formula  case  functional  remark  ΔEB(O 1s, initial state) with respect to the pristine-film O average [eV]  defect-induced initial-state shift in the O 1s binding energy of the same atom [eV]
reduced-density amorphous InGaZnO4 (ρ = 5.24 g cm⁻³)  O atom (bonded to 2 In and 1 Zn; 2.73 Å from the defect) at an O vacancy holding one H (charge +1; as H on metal; the missing O was bonded to 1 In and 2 Zn; nearest metals In at 1.9 Å, Zn at 2.2 Å, Zn at 2.3 Å, Zn at 3.3 Å and In at 4.1 Å)  r²SCAN  not checked against measurements; a learned potential made the glass; includes a lasting rearrangement of the glass; without the cell's charged background, about 0.2 eV higher per unit of positive charge; with the core hole its sign may differ  -0.41  0.00